Calculated properties

Within PBE+D3(BJ), BiSbAs2SeTe5 (Cm) is found to have an average distance from Sb to its 6 nearest neighbors of 3.001 Å and an average distance from As to its 6 nearest neighbors of 2.952 Å.

Within r²SCAN, the (110) surface plane of Mg1 O2 Zn1 (P4/mmm, no. 123) (film 8.6 angstroms in thickness) is found to have an ionization energy of 4.77 eV.